Calculated properties

Formula; Symmetry; Case; Theory; Remark; Result
Fe5Co; P-62m; -; EAM (force field); -; "Γ-point frequency of the computational cell's topmost phonon branch 271.4 cm-1; enthalpy of mixing ΔH_mix with respect to pure P63/mmc cobalt and P63/mmc iron -1.898 meV per atom"
RuGa2; Fddd; -1% biaxial strain in the (100) plane; r2SCAN meta-GGA; -; "strain energy 3.398 meV per atom; mean in-plane normal stress in the tension-positive convention -3.953 GPa"
BaAg2VS4; I222; -; r2SCAN meta-GGA; -; formation energy per atom -1.1 eV/atom
B5PAs2Sb2; Imm2; -; r2SCAN meta-GGA; without LO-TO splitting; highest Γ-point phonon frequency 714 cm-1